Computed values

Compound & Space group & Case & expt. & Method & Remark & Result \\
\hline
AsSeTe & C2/m, No. 12 & - & - & r2SCAN & - & calculated bandgap energy 0.62 eV \\
Ag$_{2}$MgPd$_{5}$ & I4/mmm, No. 139 & - & - & r2SCAN & - & enthalpy of formation -0.27 eV/atom \\
CsSc3Te4 & P-3m1 & - & - & r2SCAN & - & atomic volume 31.1 Å³ per atom \\
CaO$_{16}$Zn$_{15}$ & Cm, No. 8 & - & - & B3LYP & - & enthalpy of formation -1.75 eV/atom \\
Zr2Pt & I4/mcm & (211) surface & - & r2SCAN & - & electron work function 4.00 eV \\
GaIn$_{2}$N$_{3}$ & Cmc2$_{1}$, No. 36 & - & - & r2SCAN & - & enthalpy of formation -0.27 eV/atom \\
N$_{5}$OZr$_{6}$ & C2/m, No. 12 & - & - & r2SCAN & - & G-modulus 137 GPa; modulus of elasticity 347 GPa \\
N$_{3}$Sc$_{2}$Ti & Immm, No. 71 & (130) face & - & r2SCAN & - & electron work function 2.41 eV \\
GeSb$_{16}$Si$_{7}$Zn$_{8}$ & I$\bar{4}$, No. 82 & - & - & HSEsol & - & enthalpy of formation -0.03 eV/atom \\
Ti4GeSi7 & P-1 & (2-13) surface & - & r2SCAN+rVV10 & - & electron work function 4.53 eV \\
CrO$_{9}$P$_{3}$ & Cc, No. 9 & (111) face & - & r2SCAN+U+rVV10 & may be polar & surface energy σ 1.19 J/m^2 \\
Ni$_{8}$Sn & I4/mmm, No. 139 & - & - & r2SCAN & - & density 9.48 g/cm^3; decomposition energy ΔE$_{d}$ (compound minus competing phases) 54 meV per atom; crystal binding energy relative to isolated atoms 4.50 eV/atom; N(E$_{F}$) 1.03 per eV per atom \\
Au$_{5}$GeO$_{4}$ & P2$_{1}$/c, No. 14 & (010) face & - & r2SCAN & - & surface energy σ 0.45 J/m^2 \\
Mg2TeS & I-42d & (103) surface & - & r2SCAN+rVV10 & - & surface energy σ 0.67 J/m^2 \\
Sn5Te7 & C2/m & temperature: 800 & - & PET-MAD, by classical dynamics at 300 K & - & linear thermal expansivity at 300 K by molecular dynamics using a universal machine-learned force field 16.1 10⁻⁶/K \\
AlGd$_{3}$O$_{6}$ & Cmc2$_{1}$, No. 36 & - & - & HSE06 & - & calculated smallest valence-to-conduction band separation at the same k-point 5.99 eV; calculated energy gap including spin-orbit interaction 5.78 eV \\
CuNbO$_{3}$ & R$\bar{3}$, No. 148 & - & - & r2SCAN & - & enthalpy of formation -2.07 eV/atom \\
CdCu$_{6}$O$_{8}$ & Fm$\bar{3}$m, No. 225 & - & - & r2SCAN & - & enthalpy of formation -0.75 eV/atom \\
Fe$_{2}$Si$_{3}$Zr$_{3}$ & Cmcm, No. 63 & - & - & r2SCAN & - & density 6.09 g/cm^3; decomposition energy ΔE$_{d}$ (compound minus competing phases) 27 meV per atom; crystal binding energy relative to isolated atoms 5.79 eV/atom; N(E$_{F}$) 0.35 per eV per atom \\
Cd$_{2}$InPt & P4$_{2}$/mnm, No. 136 & - & - & RPBE & on (111) & zero-charge potential calculated with the RPBE functional -0.96 V; EDL capacitance calculated with the RPBE functional 21.4 μF/cm² \\
CrHf$_{7}$O$_{32}$Zn$_{16}$ & C2/m, No. 12 & - & - & r2SCAN & - & density 6.80 g/cm^3; decomposition energy ΔE$_{d}$ (compound minus competing phases) 83 meV per atom; crystal binding energy relative to isolated atoms 5.30 eV/atom \\
Mn$_{31}$N$_{32}$Nb & I4/mmm, No. 139 & - & - & r2SCAN & - & atomic volume 9.3 Å³ per atom \\
Ga$_{2}$S$_{2}$Te & I4$_{1}$md, No. 109 & - & - & HSE06 & - & calculated bandgap energy 3.07 eV \\
AlScY & Cmcm, No. 63 & (021) face & - & r2SCAN+rVV10 & - & surface energy σ 1.52 J/m^2 \\
S$_{5}$SbSc$_{7}$ & Cmcm, No. 63 & - & - & r2SCAN+rVV10 & - & bulk modulus B$_{0}$ 101 GPa \\
CdTe & - & - & band gap = 1.44 eV (cubic, direct) & DD-RSH-CAM with spin-orbit coupling & - & calculated bandgap energy 1.67 eV \\
RbSn3As3 & Pnma & - & - & r2SCAN+rVV10 & - & bulk modulus B$_{0}$ 24 GPa \\
monoclinic AlNbO$_{4}$ & C2/m, No. 12 & - & - & r2SCAN & - & bulk modulus B$_{0}$ 179 GPa \\
CaNiBN & P4/nmm & - & - & PBEsol & - & enthalpy of formation -0.94 eV/atom \\
AgBaSn$_{3}$ & I4mm, No. 107 & - & - & r2SCAN+rVV10 & - & net magnetic moment μ 0.00 Bohr magnetons per atom \\
Al$_{8}$Ge & I4/mmm, No. 139 & $\mathrm{Li_{i}}$ center & - & r2SCAN & sensitive to the k-mesh & voltage on addition of one Li atom -1.46 V \\
CaNbO4 & Imma & - & - & HSE06 & - & calculated smallest valence-to-conduction band separation at the same k-point 3.04 eV; density 4.38 g/cm^3; decomposition energy ΔE$_{d}$ (compound minus competing phases) 143 meV per atom \\